{"compound": "hydroxylated α-cristobalite SiO2(101) (4.9 OH/nm², single silanols)", "system": "etch step (*O)3Si(NH2) + HF(g) → (*O)2SiF(NH2) + *OH (HF breaking the Si-O back bond), 1.63 nm² cell", "method": "transition-state theory on HSE06-D3(BJ)//r²SCAN+rVV10", "remark": "r2SCAN+rVV10 missed its lab check on barriers; a higher saddle may lie on the way", "log base 10 of the number of barrier crossings per second per open site from the gas at 250 °C and 1 Torr": -5.2, "log base 10 of the number of barrier crossings per second per open site from the gas at 600 °C and 1 Torr": -2.2, "log10(k/s⁻¹) for barrier crossing from the adsorbed state at 25 °C": -13.3, "log10(k/s⁻¹) for barrier crossing from the adsorbed state at 250 °C": -2.2, "log10(k/s⁻¹) for barrier crossing from the adsorbed state at 600 °C": 3.8}
{"compound": "amorphous Si3N4 with 4.3×10¹⁴ cm⁻² NH2 and 4.3×10¹⁴ cm⁻² NH", "system": "reaction N-H* + MoO2Cl2 → N-MoO2Cl* + HCl at a full inhibitor layer of acetylacetone (enol) (bound by Hacac + NH2* → C5H7O2* + NH3; 3.4 per nm²), 1.16 nm² cell, gas at 10 Pa", "method": "transition-state theory on optB88-vdW//r²SCAN+rVV10", "remark": "not checked against measurements; from a constrained structure, not a true saddle; its edge-sharing tetrahedra may be unusually reactive; one patch of a glass that a learned potential made; the final products' energy is unknown; the slab has a lower form; with estimated vibrations", "log₁₀ of the net reaction rate per surface site (s⁻¹) at 250 °C, side reactions ignored": -28.9, "log₁₀ of the net reaction rate per surface site (s⁻¹) at 400 °C, side reactions ignored": -22.5, "log₁₀ of the net reaction rate per surface site (s⁻¹) at 550 °C, side reactions ignored": -18.4}
{"compound": "BN", "space_group": "F-43m", "system": "Mn on B's site, in its lowest form at each charge", "method": "HSE06 hybrid DFT", "remark": "not checked against measurements", "isotropic elastic dipole in charge state -1 with the Fermi level at the VBM (positive for lattice expansion) [eV]": 29.5}
{"compound": "bare Cu(111)", "system": "ordered monolayer of the carboxylic acid C12H22O2 (R-COOH → RCOO* + ½ H2, R = undec-10-enyl), 3.64 molecules per nm², 1 per cell", "method": "rev-vdW-DF2", "remark": "this kind of calculation missed its lab check", "adlayer thickness from the outermost atom of the uncoated surface to that of the adsorbates, disregarding hydrogen [Å]": 11.8}
{"compound": "reaction GaH2Br(g) + e⁻ → GaHBr(g) + H⁻(g)", "method": "ωB97M-V//ωB97X-D3(BJ)", "remark": "not checked against measurements", "Eth (thermochemical, 0 K) [eV]": 2.51}
{"compound": "gas-phase protolysis Ti(N(CH3)2)3Cp + HCl → Ti(N(CH3)2)2CpCl + HN(CH3)2", "method": "ωB97X-D3(BJ)", "molar reaction entropy ΔrS at T = 298 K and p = 1 bar [J/(mol K)]": 22.2, "change in zero-point energy on reaction [kJ/mol]": 15.8}
{"compound": "reaction GaH2(NH3)(g) + e⁻ → GaH(NH3)⁻(g, weakly bound fragment complex) + H(g)", "method": "PBE0-D3(BJ)//ωB97X-D3(BJ)", "remark": "not checked against measurements", "Eth (thermochemical, 0 K) [eV]": 1.96}
{"compound": "hydrogenated amorphous silicon, with 10% H (modelled as H12Si108)", "system": "reaction Si-H + HF → Si-F + H2 of one molecule with one Si-H bond, at one 1.49 Å bond picked for a low transition state, with the attacked Si bonded to H at 1.49, H at 1.49, Si at 2.30 and Si at 2.30 Å, and the leaving H to Si at 1.49 Å, the 2nd of 2 such", "method": "r²SCAN+rVV10", "remark": "a learned potential made the glass; other bonds change too; some cells of the glass have a lower form; the highest of 2 saddles", "ΔE_ZPE at the TS (vs. free gas + empty glass) [eV]": -0.03}
{"compound": "periodic (111) heterostructure of alternating SrTiO3 and CaZrO3 perovskite layers", "system": "2 and 2 cation planes in turn, stress-free, space group R3, pseudocubic axes a ≤ b ≤ c, single domain at 0 K and fixed strain", "method": "r²SCAN+rVV10 with PBEsol's Born charges and ε∞", "remark": "this method missed its lab check; the cell is polar, so this may be a frozen ferroelectric's response; omits the quantum motion that keeps real SrTiO3 non-polar", "smallest eigenvalue of the static dielectric tensor": 37.4, "middle eigenvalue of the static dielectric tensor": 39.7, "ε_static (largest eigenvalue)": 39.8}
{"compound": "reaction Mo(C2H5)Cp2Cl* → Mo(C2H4)Cp2Cl* + H* on Mo(110)", "method": "RPBE//rev-vdW-DF2", "remark": "the barrier may be far too high, as the path may not begin at the reactant's lowest pose; only an estimate, as no saddle converged", "activation energy from the adsorbed reactant [eV]": 0.64}
{"compound": "polar o-HfO2 with 9.38% of the cations replaced by Zn and 4.69% of the O sites left vacant as compensation", "system": "stress-free, one quasi-random Hf29Zn3O61 cell, single domain, axis 1 the long one and 3 along the polarization as counted from fluorite", "method": "DFT-LDA", "remark": "not checked against measurements", "d33 piezoelectric coefficient [pm/V]": -2.5, "d31 piezoelectric coefficient [pm/V]": 2.6, "d32 piezoelectric coefficient [pm/V]": -2.7, "d15 piezoelectric coefficient [pm/V]": 5.0, "d24 piezoelectric coefficient [pm/V]": 14.4, "d33,f (clamped film, along c) [pm/V]": -2.63}
{"compound": "bcc-Mo(110)/W2C/bcc-Mo(110) with a roughly 10 Å melt-quenched W2C layer", "system": "the lowest in energy of 3 small samples, listed from the bottom up, close-packed rows parallel", "method": "GGA-PBEsol", "remark": "the same calculation in r2SCAN missed its lab check; a learned potential made the glass; the film has reacted with the leads", "rigid work of separation at the weakest rigid cut [J m-2]": 6.14, "relaxed W_sep at the weakest rigid cut [J m-2]": 5.22, "unrelaxed separation work between the underlying Mo and the W2C [J m-2]": 7.04, "rigid work of separation between the W2C and the upper Mo [J m-2]": 6.90}
{"compound": "wurtzite AlN", "space_group": "P63mc", "system": "interstitial Ti", "method": "HSE06 hybrid DFT", "remark": "a lower state may be missing; this method missed its lab check", "most positive thermodynamically stable charge state [e]": 4, "lowest stable charge state [e]": 0.00}
{"compound": "Ir(111) with Cr in a quarter of its top layer", "method": "GGA-PBEsol", "remark": "the added element's arrangement is assumed", "vacuum work function [eV]": 5.48}
{"compound": "amorphous InGaZnO4 cooled from the melt at 3 K/ps", "system": "O atom (bonded to 3 In and 1 Ga; 3.40 Å from the defect) at an O vacancy holding one H (charge -1; as H on metal; the missing O was bonded to 3 In; nearest metals In at 1.9 Å, In at 1.9 Å, In at 2.0 Å, Zn at 2.9 Å and Ga at 3.5 Å)", "method": "LAK on r²SCAN geometries", "remark": "such values missed their lab check; a learned potential made the glass; metals trap two of the electrons, and in HSE06 such forms are almost never as stable as charge +1; includes a lasting rearrangement of the glass", "¹⁷O QCC (C_Q) [MHz]": -2.36}
{"compound": "Ge(100)-(2×1) with one SH and one H coadsorbed on each dimer in a non-alternating arrangement along the row", "system": "surface Ge atom (bonded to 4 Ge; 3.4 Å below the surface's top heavy atom; one of 8 alike)", "method": "r²SCAN on r²SCAN+rVV10 geometries", "initial-state Bader charge of Ge (no core hole) [e]": -0.02, "atoms-in-molecules (AIM) charge on Ge with the core vacancy present and its charge counted [e]": -0.37}